- TaMn2Fe6 (22-43) (space group R-3): r2SCAN work function φ 3.74 eV
- full-Heusler Co2TiSn (221): r2SCAN work function φ 3.82 eV
- BiTi11N11 (space group P4/nmm), (001) surface: r2SCAN work function φ 4.51 eV
- hexagonal Mn5Ge3 (11-22) (space group P63/mcm): PBEsol work function φ 4.39 eV
- Ni4GeAs (110) (space group Pnma), spin-paired calculation: r2SCAN work function φ 4.82 eV
- ZrNbSi (space group Pnma), (001) surface: r2SCAN work function φ 3.84 eV
- Sr3YFe4Sn12 (110) (space group Pm-3n): r2SCAN work function φ 3.62 eV
- TiMo2Si (212) (space group P42/mmc): r2SCAN work function φ 3.88 eV
- Mn2Fe3 (021) (space group Cmme): r2SCAN work function φ 3.83 eV
- NiAs-type chromium monoselenide (20-21) (space group P63/mmc): r2SCAN+rVV10 work function φ 4.39 eV
- ScZrS2 (20-21) (space group P63/mmc): r2SCAN+rVV10 work function φ 4.00 eV
- Fe2Co4NiBe (space group P4/mmm), (112) surface: r2SCAN work function φ 4.77 eV
- Th4Ir7Cu (11-26) (space group R-3m): r2SCAN work function φ 3.25 eV
- Ir2FeGa (211) (space group Fm-3m): r2SCAN work function φ 4.64 eV
- MgMn2Zn (space group Fm-3m), (210) surface: r2SCAN work function φ 3.83 eV
- Zr2Nb2C3 (31-1) (space group C2/m): r2SCAN work function φ 3.77 eV
- Mn2Ru2Al (101) (space group I4/mmm): r2SCAN work function φ 3.82 eV
- Ru3B (space group R-3c), (11-23) surface: r2SCAN work function φ 4.88 eV
- Y7Zn2H10 (105) (space group I4/mmm): PBEsol work function φ 3.29 eV
- La2Th3 (10-11) (space group R-3m): r2SCAN+rVV10 work function φ 3.26 eV
- YCo4Si2 (100) (space group P42/mnm): r2SCAN work function φ 2.91 eV
- NiPt (space group Pmma), (100) surface: r2SCAN work function φ 5.01 eV
- Ca2MnAlSi2 (space group P-3m1), (10-12) surface: r2SCAN work function φ 3.11 eV
- CrSi2 (space group I4/mmm), (001) surface, no spin: r2SCAN work function φ 4.53 eV; vs measured: CrSi2 (P6222): work function 3.7 eV
- YFeSi2 (150) (space group Cmcm), spin-paired calculation: PBEsol work function φ 4.10 eV
- MnCo3 (331) (space group Fm-3m): r2SCAN work function φ 4.45 eV
- Hf2Nb2Mn6GaAl (space group P-3m1), (0001) surface: r2SCAN work function φ 3.94 eV
- Ti2Si (312) (space group I4/mcm): r2SCAN work function φ 3.90 eV
- TiMoN2 (10-10) (space group P63/mmc): r2SCAN work function φ 3.68 eV
- Nb4Mn6BeZn (0001) (space group P-3m1): r2SCAN work function φ 3.83 eV
- MnCo (space group Imma), (001) surface: r2SCAN work function φ 4.24 eV
- ScCd2Sn (space group P4/mmm), (112) surface: r2SCAN+rVV10 work function φ 3.93 eV